HSE run on AgCdInSe3 (space group Cm), Cm order with 57% unlike pairs finished: calculated density = 5.541 g/cm^3, mean nearest-neighbour distance = 2.601 Å, a = 7.512 Å, lattice parameter b = 12.96 Å, lattice parameter c = 7.509 Å, conventional unit-cell parameter β = 110.3 °
r²SCAN run on MnGe2SSe2 (space group Imm2) finished: calculated density = 5.172 g/cm^3, mean nearest-neighbour distance = 2.645 Å, a = 3.888 Å, lattice parameter b = 5.483 Å, lattice parameter c = 11.75 Å, mean Mn-site bond distance (CN = 6) = 2.718 Å
GGA-PBEsol run on MnPd8 (space group I4/mmm), spins alternating (001) planes finished: calculated density = 11.60 g/cm^3, mean nearest-neighbour distance = 2.701 Å
r²SCAN run on Zn5Te2SSe2 (space group P1), P1 order with 61% unlike pairs finished: calculated density = 5.294 g/cm^3, mean nearest-neighbour distance = 2.439 Å, a = 7.086 Å, lattice parameter b = 7.086 Å, lattice parameter c = 10.83 Å
r²SCAN run on MgSnCSe (space group Amm2) finished: calculated density = 4.616 g/cm^3, mean nearest-neighbour distance = 2.279 Å, a = 7.664 Å, lattice parameter b = 7.643 Å, lattice parameter c = 11.50 Å
r²SCAN run on MgHg4SeTe4 (space group Imm2) finished: calculated density = 6.989 g/cm^3, mean nearest-neighbour distance = 2.758 Å, a = 4.578 Å, lattice parameter b = 22.84 Å, lattice parameter c = 6.436 Å, mean Mg-site bond distance (CN = 4) = 2.719 Å
HSE run on MgAg2GeSe4 (space group I-42m) finished: calculated density = 5.011 g/cm^3, mean nearest-neighbour distance = 2.475 Å, a = 5.828 Å, lattice parameter c = 12.27 Å, mean Se-site bond distance (CN = 4) = 2.573 Å
HSE run on Na3Mn2BiO6 (space group C2) finished: calculated density = 5.432 g/cm^3, mean nearest-neighbour distance = 2.066 Å, a = 5.820 Å, lattice parameter b = 9.298 Å, lattice parameter c = 5.883 Å, conventional unit-cell parameter β = 111.7 °
r²SCAN run on Al4N2PSb (space group Amm2) finished: calculated density = 3.751 g/cm^3, mean nearest-neighbour distance = 2.070 Å, a = 3.450 Å, lattice parameter b = 6.588 Å, lattice parameter c = 11.24 Å, mean distance between the Al site and its first-shell neighbors = 2.010 Å
GGA-PBEsol run on CdZnSeTe (space group R3m) finished: calculated density = 5.679 g/cm^3, mean nearest-neighbour distance = 2.588 Å, a = 4.274 Å, mean Cd-site bond distance (CN = 4) = 2.713 Å
HSE run on CdAlPS (space group R3m) finished: calculated density = 3.732 g/cm^3, mean nearest-neighbour distance = 2.371 Å, a = 3.962 Å, lattice parameter c = 19.88 Å, mean Al-site bond distance (CN = 4) = 2.366 Å
GGA-PBEsol run on HfAg8 (space group I4/mmm) finished: calculated density = 11.21 g/cm^3, mean nearest-neighbour distance = 2.880 Å, a = 8.763 Å, lattice parameter c = 4.017 Å, mean Hf-site bond distance (CN = 12) = 2.895 Å
GGA-PBEsol run on PbGe3SSe3 (space group Cm) finished: calculated density = 6.289 g/cm^3, mean nearest-neighbour distance = 2.657 Å, a = 13.49 Å, lattice parameter b = 3.974 Å, lattice parameter c = 6.936 Å, conventional unit-cell parameter β = 99.74 °
GGA-PBEsol run on FePd2Rh (space group I-4m2) finished: calculated density = 11.28 g/cm^3, mean nearest-neighbour distance = 2.677 Å, a = 3.818 Å, lattice parameter c = 7.506 Å, mean Pd-site bond distance (CN = 12) = 2.685 Å
r²SCAN run on MoRuIrO6 (space group P-3m1), P-3m1 order with 0% unlike pairs finished: calculated density = 9.188 g/cm^3, mean nearest-neighbour distance = 2.086 Å, a = 3.489 Å, lattice parameter c = 16.64 Å
r²SCAN run on InPt5Pd2 (space group I4/mmm) finished: calculated density = 17.31 g/cm^3, mean nearest-neighbour distance = 2.771 Å, a = 3.982 Å, lattice parameter c = 15.77 Å, mean In-site bond distance (CN = 12) = 2.815 Å
r²SCAN run on Mg2CoAl (space group P6_3/mmc) finished: calculated density = 3.380 g/cm^3, mean nearest-neighbour distance = 2.620 Å, a = 4.214 Å, lattice parameter c = 8.596 Å, mean Co-site bond distance (CN = 11) = 2.726 Å
r²SCAN run on MnFeIr2Co2In2 (space group P-4m2) finished: calculated density = 11.99 g/cm^3, mean nearest-neighbour distance = 2.655 Å, a = 4.353 Å, lattice parameter c = 6.158 Å, mean In-site bond distance (CN = 8) = 2.666 Å
GGA-PBEsol run on Zr2FeIr2CoAl2 (space group P-4m2) finished: calculated density = 10.44 g/cm^3, mean nearest-neighbour distance = 2.668 Å, a = 4.356 Å, lattice parameter c = 6.169 Å, mean Zr-site bond distance (CN = 8) = 2.669 Å
r²SCAN run on Ca2IrAlO6 (space group C2/m) finished: calculated density = 6.041 g/cm^3, mean nearest-neighbour distance = 1.983 Å, a = 9.254 Å, lattice parameter b = 5.341 Å, lattice parameter c = 5.408 Å, conventional unit-cell parameter β = 125.6 °
r²SCAN run on LaZnSb (space group P63/mmc) finished: calculated density = 6.936 g/cm^3, mean nearest-neighbour distance = 2.848 Å, a = 4.487 Å, lattice parameter c = 17.90 Å, mean Zn-site bond distance (CN = 7) = 3.025 Å
r²SCAN run on Co2Rh3NiAl6 (space group Pm) finished: calculated density = 7.237 g/cm^3, mean nearest-neighbour distance = 2.490 Å, a = 6.567 Å, lattice parameter b = 2.910 Å, lattice parameter c = 8.258 Å, conventional unit-cell parameter β = 109.8 °
GGA-PBEsol run on MnOsCo6Ga4 (space group I4/mmm) finished: calculated density = 10.65 g/cm^3, mean nearest-neighbour distance = 2.474 Å, a = 3.719 Å, lattice parameter c = 19.79 Å, mean Os-site bond distance (CN = 8) = 2.489 Å
GGA-PBEsol run on Co3RuAl4 (space group Im-3m) finished: calculated density = 6.785 g/cm^3, mean nearest-neighbour distance = 2.484 Å, a = 5.737 Å, mean Ru-site bond distance (CN = 8) = 2.484 Å